We ran r²SCAN on a slab cut parallel to the (110) plane of CuCo$_{4}$ (parent-cubic {210} orientation, thickness of about 12 Å, with replacement of the outermost cobalt by ruthenium) and found that its DOS within ~0.2 eV of E$_{F}$ is 0.720 states/eV per atom, its spin polarization around the Fermi energy is -60.34 % and its largest atomic spin magnetic moment is 2.049 μB.